compound  space group  theory  lattice constant a [Å]  lattice constant c [Å]
hexagonal Ni2AsBi  No. 187  DFT (PBEsol)  3.808  5.226